DFT results

ZrTiVN in P-6m2, -1% biaxial strain in the (0001) plane; PBEsol; density of states within about 0.2 eV of the Fermi energy 1.113 states/eV per atom; E(ε) − E(0) 3.189 meV per atom; avg. in-plane stress (+ = tension) -3.666 GPa
SnTaS4, ultrathin sheet, +2.4% in-plane biaxial strain; LDA; density of states within about 0.2 eV of the Fermi energy 0.418 states/eV per atom; average in-plane stress (tensile positive) 1.810 N/m
Al3Cu4 in C2/m, +2% biaxial strain parallel to (001); PBEsol; density of states within about 0.2 eV of the Fermi energy 0.271 states/eV per atom; E(ε) − E(0) 2.773 meV per atom; avg. in-plane stress (+ = tension) 1.302 GPa
InCoAgPd3 in P3m1; LDA (VWN); density of states within about 0.2 eV of the Fermi energy 1.270 states/eV per atom; spin polarisation in the vicinity of the Fermi level -72.18 %; highest spin magnetic moment among all atomic sites 1.879 μ_B
NiAs-type chromium monotelluride in P6_3/mmc, shear strain of +1.8% between the [1-100] and [0001] directions; PBE; density of states within about 0.2 eV of the Fermi energy 0.559 states/eV per atom; spin polarisation in the vicinity of the Fermi level 41.90 %; highest spin magnetic moment among all atomic sites 3.361 μ_B; E(ε) − E(0) 0.680 meV per atom; tangential stress 0.514 GPa [measured: unstrained CrTe (NiAs type, P63/mmc): ordered moment 2.45 μB (for Cr)]
CrN in I4/mmm, on the lattice of MoN; PBE (remark: doubtful); density of states within about 0.2 eV of the Fermi energy 0.768 states/eV per atom; average band velocity magnitude at EF 3.391 10⁵ m/s
FeCeSi in P4/nmm; PW91 (remark: doubtful); density of states within about 0.2 eV of the Fermi energy 1.283 states/eV per atom
PtRu3 in Pm-3m, using the Fe3Pt cell parameters; LDA; density of states within about 0.2 eV of the Fermi energy 0.689 states/eV per atom; average band velocity magnitude at EF 8.456 10⁵ m/s
1T-RhTe2 in P-3m1; PBE+D3(BJ); density of states within about 0.2 eV of the Fermi energy 0.535 states/eV per atom; average band velocity magnitude at EF 6.646 10⁵ m/s; polarization-averaged intraband plasma energy 5.707 eV; ab-plane unscreened plasma frequency 6.128 eV; Drude plasma energy ħω_p along the c axis 4.754 eV; orientationally averaged ρλ figure of merit 11.70 10⁻¹⁶ Ω m²
body-centered cubic tantalum, pressure: 5 GPa; AM05; density of states within about 0.2 eV of the Fermi energy 1.263 states/eV per atom; average band velocity magnitude at EF 6.343 10⁵ m/s; polarization-averaged intraband plasma energy 9.328 eV; orientationally averaged ρλ figure of merit 4.044 10⁻¹⁶ Ω m² [measured: Ta (Im-3m) at ambient pressure: plasma energy 6.2 eV]
B1 niobium carbide, -4.5% equibiaxial strain in (111), other strain components zero; r2SCAN; density of states within about 0.2 eV of the Fermi energy 0.323 states/eV per atom; average band velocity magnitude at EF 8.951 10⁵ m/s; E(ε) − E(0) 118.4 meV per atom; avg. in-plane stress (+ = tension) -40.66 GPa
TiBaGe in P4/nmm, +0.8% biaxial strain parallel to (001); r2SCAN; density of states within about 0.2 eV of the Fermi energy 1.196 states/eV per atom; E(ε) − E(0) 0.890 meV per atom; avg. in-plane stress (+ = tension) 0.615 GPa
C49-titanium disilicide; r²SCAN+rVV10; density of states within about 0.2 eV of the Fermi energy 0.252 states/eV per atom
SnCuCe in P6_3mc; PBE+D3; density of states within about 0.2 eV of the Fermi energy 2.245 states/eV per atom; spin polarisation in the vicinity of the Fermi level 84.02 %; highest spin magnetic moment among all atomic sites 0.684 μ_B
MoZrS4 in P2/m; rev-vdW-DF2; density of states within about 0.2 eV of the Fermi energy 0.615 states/eV per atom
rocksalt tin monophosphide in Fm-3m; r2SCAN; density of states within about 0.2 eV of the Fermi energy 0.310 states/eV per atom
PtTaRu2 in Fm-3m, on the lattice of TiTaRu2; PBE; density of states within about 0.2 eV of the Fermi energy 1.349 states/eV per atom; average band velocity magnitude at EF 2.912 10⁵ m/s; elastic stiffness c11 177.1 GPa; elastic stiffness c12 313.8 GPa; elastic stiffness c44 155.1 GPa; polarization-averaged intraband plasma energy 5.046 eV
PdSb (palladium antimonide) in P6_3/mmc, starting prototype: wurtzite; RPBE; density of states within about 0.2 eV of the Fermi energy 0.716 states/eV per atom; total energy with respect to the P63/mmc structure 230.6 meV per atom
W4Cr in R-3m, -3% biaxial strain in the (11-20) plane; PBEsol; density of states within about 0.2 eV of the Fermi energy 0.553 states/eV per atom; E(ε) − E(0) 49.12 meV per atom; avg. in-plane stress (+ = tension) -18.54 GPa
Sn2AuLi in P-3m1, -1% uniaxial deformation along [0001]; PBEsol; density of states within about 0.2 eV of the Fermi energy 0.351 states/eV per atom; average band velocity magnitude at EF 9.900 10⁵ m/s; E(ε) − E(0) 0.419 meV per atom; uniaxial stress (tension positive) -0.617 GPa
B2 CdAu; r2SCAN; density of states within about 0.2 eV of the Fermi energy 0.241 states/eV per atom; average band velocity magnitude at EF 15.94 10⁵ m/s
AuCoNbY in Amm2, pressure: 6 GPa; r2SCAN; density of states within about 0.2 eV of the Fermi energy 0.446 states/eV per atom; average band velocity magnitude at EF 3.839 10⁵ m/s
Zr2SSeTe2 in P3m1, +2% uniaxial strain along [1-100]; optB88-vdW (remark: doubtful); density of states within about 0.2 eV of the Fermi energy 0.178 states/eV per atom
ordered BaPd2P0.5As1.5 in P4mm, +2% biaxial strain parallel to (110); PBE; density of states within about 0.2 eV of the Fermi energy 0.421 states/eV per atom; avg. in-plane stress (+ = tension) 1.109 GPa